Computed values

At the r2SCAN meta-GGA level, AgGaSeS (P-4m2) (2 + 2 superlattice) (remark: doubtful) shows a hole mass (harmonic mean over directions) of 0.937 m_e.
According to r2SCAN meta-GGA, CuSiAsS (R3m) has a hole mass (harmonic mean over directions) of 0.381 m_e.
According to rMS-RPBEl, KO$_3$Ti (C2/m, monoclinic) (remark: doubtful) has a hole mass (harmonic mean over directions) of 3.308 m_e.
According to GLLB-SC, MgSe$_4$Sr$_3$ (P4/mmm, tetragonal) has a hole mass (harmonic mean over directions) of 0.570 m_e.
At the r2SCAN-L level, K$_2$Na$_2$PoTe (P4mm, tetragonal) (1 + 1 superlattice) (remark: doubtful) shows a hole mass (harmonic mean over directions) of 0.723 m_e.
According to DFT-LDA, AgBr$_2$K (Pmmm, orthorhombic) (3 + 3 superlattice) (remark: doubtful) has a hole mass (harmonic mean over directions) of 1.736 m_e.
According to SG4, Ca$_2$Cu$_2$LaScSe$_6$ (Pm, monoclinic) (1 + 1 superlattice) (remark: doubtful) has a hole mass (harmonic mean over directions) of 0.804 m_e.
At the r2SCAN meta-GGA level, GePtSe (P2$_1$3, cubic) shows a hole mass (harmonic mean over directions) of 0.280 m_e.
According to GGA-PBEsol, NaSbSr (F$\bar{4}$3m, cubic) (remark: doubtful) has a hole mass (harmonic mean over directions) of 3.435 m_e.
At the HSE06 hybrid DFT level, AuCs$_2$CuTe$_2$ (C2/m, monoclinic) (remark: doubtful) shows a hole mass (harmonic mean over directions) of 0.670 m_e.
According to GGA-PBEsol, GeLiLuPd (F$\bar{4}$3m, cubic) has a hole mass (harmonic mean over directions) of 0.225 m_e, a shear modulus (Hill average) of 45.33 GPa, a Young's modulus (Hill average) of 118.5 GPa, an elastic constant C11 of 135.9 GPa, an elastic constant C12 of 86.00 GPa and an elastic constant C44 of 67.55 GPa.
At the rSCAN level, ordered Ba$_{0.5}$Sr$_{0.5}$C$_2$ (Cm, monoclinic) (1 + 1 superlattice) (remark: doubtful) shows a hole mass (harmonic mean over directions) of 2.825 m_e.
According to r2SCAN+rVV10, IrNiSi$_3$V (R3m, rhombohedral) (remark: doubtful: the gap is so narrow that the bands may be inverted) has a hole mass (harmonic mean over directions) of 2.631 m_e.
At the GGA-PBEsol level, Mg3ZnSe2Te2 (Pmm2) (remark: doubtful) shows a hole mass (harmonic mean over directions) of 0.369 m_e.
At the r2SCAN meta-GGA level, ordered Si$_{0.5}$Ge$_{0.5}$O$_2$ (P2$_1$, monoclinic) (2 + 2 superlattice) shows a hole mass (harmonic mean over directions) of 2.703 m_e.
According to r2SCAN meta-GGA, S$_4$SnTi (P222$_1$, orthorhombic) (2 + 2 superlattice) (remark: doubtful) has a hole mass (harmonic mean over directions) of 2.525 m_e.
According to SCAN, Mg$_2$O$_6$TiZr (R3, rhombohedral) (1 + 1 superlattice) (remark: doubtful) has a hole mass (harmonic mean over directions) of 2.996 m_e.
According to r2SCAN meta-GGA, cubic lanthanum aluminum oxide (Pm$\bar{3}$m, cubic) (remark: doubtful) has a hole mass (harmonic mean over directions) of 0.908 m_e.
According to GGA-PBEsol, CsSbTe$_2$ (R3m, rhombohedral) (remark: doubtful) has a hole mass (harmonic mean over directions) of 1.367 m_e.
At the r2SCAN meta-GGA level, mercuric cyanamide (R$\bar{3}$m, rhombohedral) (remark: doubtful) shows a hole mass (harmonic mean over directions) of 0.683 m_e.
At the HSE06 hybrid DFT level, Cs2BaSrSb2 (Pmma) (2 + 2 superlattice) shows a hole mass (harmonic mean over directions) of 1.257 m_e.
According to HSE06 hybrid DFT, Au$_2$Cs$_2$SeTe (Amm2, orthorhombic) (1 + 1 superlattice) has a hole mass (harmonic mean over directions) of 0.752 m_e.
According to r2SCAN meta-GGA, InKO$_2$ (P6$_3$/mmc, hexagonal) (remark: doubtful) has a hole mass (harmonic mean over directions) of 1.760 m_e.
According to MGGAC, zincblende boron monophosphide has a hole mass (harmonic mean over directions) of 0.282 m_e and a median energy of the optical transitions of 6.947 eV.